DFT-HSE06 gives SrBe2P2 (space group P-3m1) a volume per atom of 17.3 Å^3/atom. DFT-HSE06 gives Ba2SbI (space group R-3m) a theoretical energy gap of 1.53 eV. r2SCAN+rVV10 predicts that Mg2ThI6 (space group P3m1) has a net magnetic moment μ of 0.00 Bohr magnetons per atom. G0W0 with the Bethe-Salpeter equation (from r2SCAN) predicts that Cs2Li2SnO4 (space group P-1) has a theoretical optical gap E_opt from G_0W_0 plus the Bethe-Salpeter equation of 4.38 eV, a lowest direct excitonic transition energy from G₀W₀ and the Bethe–Salpeter equation of 4.40 eV and a theoretical electron–hole binding energy counted in the optical gap E_opt of 0.93 eV.